Calculations on NaLuW2O8 (C2/c) with HSE06 yield a calculated band gap of 6.20 eV.